With PET-OMat-S (machine-learned potential), we obtain for Ag8CuIn5 (No. 156) an E_f of 0.06 eV per atom. With WC, we obtain for Co2Ni3Si10 (Immm) (remark: doubtful: it includes the strain energy of another functional's geometry) an E_f of -0.51 eV per atom. With PET-OMAD-S (machine-learned potential), we obtain for AgSnAsTe3 (No. 11) an E_f of -0.07 eV per atom. Calculations on In2PAs (P-6m2) with r²SCAN+rVV10 (remark: doubtful: it includes the strain energy of another functional's geometry) yield an E_f of -0.07 eV per atom. With PBEsol, we obtain for LiCdTi2Al2Ga2 (Fmm2) an E_f of -0.31 eV per atom. With LDA, we obtain for pucherite (bismuth orthovanadate) (remark: doubtful: it includes the strain energy of another functional's geometry) an E_f of -2.26 eV per atom. With PET-OMat-S (machine-learned potential), we obtain for Sc4BiTeSe2 (No. 119) an E_f of -1.18 eV per atom. Calculations on Ni2CuAl4 (R3m) with vdW-DF2 (remark: doubtful: it includes the strain energy of another functional's geometry) yield an E_f of -0.19 eV per atom. Calculations on Mg2PtSn (No. 123) with LDA yield an E_f of -0.54 eV per atom. With PET-OMAD-S (machine-learned potential), we obtain for a two-dimensional (2D) nanosheet of Hf3S3Se2Te (No. 8) (1 layer thick) (remark: doubtful: it includes the strain energy of another functional's geometry) an E_f of -1.36 eV per atom. With r²SCAN+SOC, we obtain for CaHgBr2 (No. 166) (remark: doubtful: it includes the strain energy of another functional's geometry) an E_f of -1.72 eV per atom. Calculations on Sc3S2 (No. 167) with PBEsol yield an E_f of -1.57 eV per atom. Calculations on Ti2NbIn (P4/mmm) with PBEsol yield an E_f of -0.19 eV per atom. Calculations on Cu6Zn (No. 148) with LDA (remark: doubtful: it includes the strain energy of another functional's geometry) yield an E_f of -0.05 eV per atom. Calculations on SbVS4 (P2/m) with rev-vdW-DF2 yield an E_f of -0.61 eV per atom. With SevenNet-l3i5 (machine-learned potential), we obtain for Hf2Ni3Cu4 (No. 12) an E_f of -0.33 eV per atom.